A-type La2O3, V_{O}, charge -1, spin 1/2, on the O site with 6 La at a mean 2.73 Å, about C3v symmetry, nucleus: La with 7 O at 2.31 to 2.76 Å, 3.86 Å from the atom with the most spin, mean of 3 alike; DFT-HSE06 (remark: hardly checked against measurements for such a metal; this charge is never the stable one; the defect's images may have set the spin's place; the orbital term is left out, and may be large; the isotropic part lacks core polarization); ¹³⁹La Fermi contact hyperfine coupling 14.9 MHz; b(¹³⁹La) (A∥ = a_iso + 2b) -0.31 MHz